Calculated properties

Task: estimate the r2SCAN result for the (010) surface of MoO3 [P212121] (on: anion).
Answer: adsorption energy of H on an anion -0.70 eV